First-principles data

gas-phase fragmentation reaction [GeH2(NH2)]⁺ → [NH2]⁺ + GeH2
functional: ωB97M-V//ωB97X-D3(BJ)
remark: not checked against measurements
0 K dissociation energy: 6.78 eV